{"formula": "Hf3Ru3BP2", "sg": "P-62m", "xc": "PET-OMat-S (machine-learned potential)", "formation energy [eV/atom]": -0.99}